Calculated properties

wurtzite GaN in P63mc, hexagonal, Cd replacing Ga adjacent to Ca replacing Ga, most stable configuration of each charge state
functional: DFT-HSE06
remark: the spin is unsure; a charge isn't stable at this strain; not checked against measurements
transition level above the valence band top at +2% biaxial strain in the (001) plane (+1/0): -0.018 eV

hexagonal La2O3, O vacancy defect adjacent to Zr replacing La, most stable configuration of each charge state
functional: DFT-HSE06
remark: the supercell may bias an open shell's anisotropy; its two charges lie on unlike sites or axes; a charge isn't stable at this strain; not checked against measurements
transition level above the valence band top at +2% biaxial strain in the (001) plane (+2/+1): 3.898 eV

HfZrO4 in Pc, monoclinic, Sr replacing Hf adjacent to C replacing O, ordered alloy, lowest-energy configuration for each charge state
functional: DFT-HSE06
remark: the supercell may bias an open shell's anisotropy; its two charges lie on unlike sites or axes; a charge isn't stable at this strain; not checked against measurements
transition level above the valence band top at +2% biaxial strain in the (001) plane (-1/-2): 3.557 eV